Calculated properties

Within DFT-r2SCAN, the (100) Co1 Ni4 Rh4 surface [No. 139] (7.6 Å film) (remark: doubtful: it includes the strain energy of another functional's geometry) is found to have a surface energy of 2.36 J m⁻².